Calculations on gaseous Be(OH) (name: hydroxoberyllium) with CCSD(T)//ωB97X-D3(BJ) (remark: not checked against measurements) yield a VIE of 8.38 eV, an AIE of 8.20 eV, a vertical EA of 0.77 eV, an electron affinity (adiabatic) of 0.85 eV and a vertical detachment energy of the anion of 0.94 eV.
With r2SCAN-D4//ωB97X-D3(BJ), we obtain for gaseous AuCl(CNMe) (name: chloro(methyl isocyanide)gold) (remark: not checked against measurements) a VIE of 9.22 eV, an AIE of 9.21 eV, an electron affinity (adiabatic) of 0.73 eV and a vertical detachment energy of the anion of 2.03 eV.
Calculations on gaseous BiCl3 (name: bismuth trichloride) with PBE0-D3(BJ)//ωB97X-D3(BJ) (remark: not checked against measurements) yield a VIE of 10.65 eV, an AIE of 10.36 eV, a vertical EA of 1.50 eV, an electron affinity (adiabatic) of 2.31 eV and a vertical detachment energy of the anion of 3.79 eV.
Calculations on gaseous PFBr2 (name: dibromofluorophosphine) with PBE0-D3(BJ)//ωB97X-D3(BJ) yield a VIE of 10.14 eV.
Calculations on gaseous ZnEt(SiMe3) (name: ethyl(trimethylsilyl)zinc) with B2GP-PLYP-D3(BJ)//ωB97X-D3(BJ) (remark: not checked against measurements) yield a VIE of 7.92 eV and an AIE of 7.37 eV.
With CCSD(T)//ωB97X-D3(BJ), we obtain for gaseous GeMe2Et (name: ethyldimethylgermanium) (remark: not checked against measurements) a VIE of 7.22 eV, an AIE of 6.24 eV, a vertical EA of 0.62 eV, an electron affinity (adiabatic) of 1.30 eV and a vertical detachment energy of the anion of 1.81 eV.
With r2SCAN-D4//ωB97X-D3(BJ), we obtain for gaseous HfCpCl (name: chloro(cyclopentadienyl)hafnium) (remark: not checked against measurements; a ground state's spin is unsure) a VIE of 6.83 eV, an AIE of 6.44 eV, a vertical EA of 0.67 eV and an electron affinity (adiabatic) of 0.69 eV.
Calculations on gaseous Sn(tBu)(NMe2)2 (name: (tert-butyl)bis(dimethylamido)tin) with r2SCAN-D4//ωB97X-D3(BJ) (remark: not checked against measurements) yield a VIE of 6.22 eV, an AIE of 6.06 eV, a vertical EA of 1.18 eV, an electron affinity (adiabatic) of 1.88 eV and a vertical detachment energy of the anion of 2.07 eV.
Calculations on gaseous Ge(CH2Ph)Cl3 (name: (benzyl)trichlorogermane) with PBE0-D3(BJ)//ωB97X-D3(BJ) (remark: not checked against measurements) yield a VIE of 8.91 eV, an AIE of 8.61 eV, an electron affinity (adiabatic) of 1.44 eV and a vertical detachment energy of the anion of 3.18 eV.
With B2GP-PLYP-D3(BJ)//ωB97X-D3(BJ), we obtain for gaseous Ti(OMe)3 (name: trimethoxotitanium) (remark: not checked against measurements) a VIE of 6.64 eV and an AIE of 6.43 eV.
Calculations on gaseous C2H4 (name: ethylene) with r2SCAN-D4//ωB97X-D3(BJ) (remark: this method's mean absolute error is over its lab check's limit) yield a VIE of 10.50 eV.
With B2GP-PLYP-D3(BJ)//ωB97X-D3(BJ), we obtain for gaseous SiF3(dmp) (name: (3-dimethylaminopropyl)trifluorosilane) (remark: not checked against measurements) a VIE of 9.93 eV and an adiabatic ionization potential with rearrangement of the cation of 7.85 eV.
With CCSD(T)//ωB97X-D3(BJ), we obtain for gaseous HfHCl3 (name: trichlorohydridohafnium) (remark: not checked against measurements) a VIE of 11.58 eV, an AIE of 10.74 eV, a vertical EA of 0.48 eV, an electron affinity (adiabatic) of 0.96 eV and a vertical detachment energy of the anion of 1.85 eV.
Calculations on gaseous IrI (name: iridium monoiodide) with B2GP-PLYP-D3(BJ)//ωB97X-D3(BJ) (remark: not checked against measurements) yield a VIE of 8.46 eV.
With B2GP-PLYP-D3(BJ)//ωB97X-D3(BJ), we obtain for gaseous BMe2(OSiMe3) (name: dimethyl(trimethylsiloxy)borane) (remark: not checked against measurements) a VIE of 9.77 eV and an AIE of 9.01 eV.
With ωB97M-V//ωB97X-D3(BJ), we obtain for gaseous TeHEt (name: ethylhydridotellurium) (remark: not checked against measurements) a VIE of 8.24 eV, an AIE of 8.21 eV, an adiabatic electron affinity for forming the anion as weakly bound fragments of 0.02 eV and a vertical detachment energy of the anion (weakly bound fragments) of 2.09 eV.
With B2GP-PLYP-D3(BJ)//ωB97X-D3(BJ), we obtain for gaseous Si(O)Me2 (name: dimethyloxosilicon) (remark: not checked against measurements) a VIE of 9.93 eV, an AIE of 9.50 eV, an electron affinity (adiabatic) of 0.30 eV and a vertical detachment energy of the anion of 1.20 eV.
Calculations on gaseous IrF2 (name: iridium difluoride) with B2GP-PLYP-D3(BJ)//ωB97X-D3(BJ) (remark: not checked against measurements) yield a VIE of 10.62 eV, an AIE of 10.56 eV and an electron affinity (adiabatic) of 2.72 eV.
Calculations on gaseous SiMe3I (name: iodotrimethylsilane) with PBE0-D3(BJ)//ωB97X-D3(BJ) (remark: not checked against measurements) yield a VIE of 9.03 eV and an AIE of 8.77 eV.
Calculations on gaseous RuCl3(NH2) (name: amidotrichlororuthenium) with CCSD(T)//ωB97X-D3(BJ) (remark: not checked against measurements) yield a VIE of 8.96 eV, an AIE of 8.90 eV and a vertical EA of 2.14 eV.
Calculations on gaseous Ga(NEt2) (name: (diethylamido)gallium) with PBE0-D3(BJ)//ωB97X-D3(BJ) yield a VIE of 7.63 eV.
With CCSD(T)//ωB97X-D3(BJ), we obtain for gaseous CO (name: carbon monoxide) a VIE of 13.99 eV and an AIE of 14.00 eV.
With r2SCAN-D4//ωB97X-D3(BJ), we obtain for gaseous ReO3Me (name: methyltrioxorhenium) a VIE of 11.55 eV.
Calculations on gaseous CF3CH2 (name: 2,2,2-trifluoroethyl radical) with r2SCAN-D4//ωB97X-D3(BJ) (remark: not checked against measurements) yield a VIE of 10.83 eV, an adiabatic ionization potential with rearrangement of the cation of 9.04 eV, a vertical EA of 0.76 eV and a vertical detachment energy of the anion of 1.84 eV.
With r2SCAN-D4//ωB97X-D3(BJ), we obtain for gaseous SiClBr2 (name: dibromochlorosilyl radical) (remark: not checked against measurements) a VIE of 8.86 eV, a vertical EA of 1.86 eV, an electron affinity (adiabatic) of 2.84 eV and a vertical detachment energy of the anion of 3.56 eV.
With PBE0-D3(BJ)//ωB97X-D3(BJ), we obtain for gaseous GeCl(OH) (name: chloro(hydroxo)germanium) (remark: not checked against measurements) a VIE of 10.47 eV, an AIE of 9.88 eV, a vertical EA of 0.56 eV, an electron affinity (adiabatic) of 0.82 eV and a vertical detachment energy of the anion of 1.02 eV.
With PBE0-D3(BJ)//ωB97X-D3(BJ), we obtain for gaseous Ta(NH2)2 (name: diamidotantalum) (remark: not checked against measurements) a VIE of 6.42 eV, a vertical EA of 0.19 eV, an electron affinity (adiabatic) of 0.26 eV and a vertical detachment energy of the anion of 0.39 eV.
Calculations on gaseous BEtCl2 (name: dichloro(ethyl)borane) with B2GP-PLYP-D3(BJ)//ωB97X-D3(BJ) yield a VIE of 11.30 eV and an AIE of 10.29 eV.
Calculations on gaseous NbCl5(NH3) (name: amminepentachloroniobium) with PBE0-D3(BJ)//ωB97X-D3(BJ) (remark: not checked against measurements) yield a VIE of 10.19 eV, an AIE of 9.54 eV, a vertical EA of 2.50 eV, an electron affinity (adiabatic) of 2.85 eV and a vertical detachment energy of the anion of 3.08 eV.
With ωB97M-V//ωB97X-D3(BJ), we obtain for gaseous RhBr(CO)2 (name: bromodicarbonylrhodium) (remark: not checked against measurements) a VIE of 9.37 eV, an AIE of 9.04 eV, a vertical EA of 1.76 eV, an electron affinity (adiabatic) of 2.25 eV and a vertical detachment energy of the anion of 2.78 eV.
With B2GP-PLYP-D3(BJ)//ωB97X-D3(BJ), we obtain for gaseous Ta(NtBu)(NEt2)3 (name: (tert-butylimido)tris(diethylamido)tantalum (TBTDET)) (remark: not checked against measurements) a VIE of 7.03 eV and an AIE of 6.80 eV.
Calculations on gaseous HfF4(OH2) (name: aquatetrafluorohafnium) with PBE0-D3(BJ)//ωB97X-D3(BJ) (remark: not checked against measurements) yield a VIE of 13.21 eV, a vertical EA of 0.24 eV, an adiabatic electron affinity for forming the anion as weakly bound fragments of 0.18 eV and a vertical detachment energy of the anion (weakly bound fragments) of 2.70 eV.